First-principles data

With r2SCAN, we obtain for Bi2 P2 S1 Te2 (P2/m) (remark: doubtful: it includes the strain energy of another functional's geometry) a ΔE_mix vs. R-3m Bi2P2Te3 and R-3m Bi2P2S3 of -0.331 meV per atom.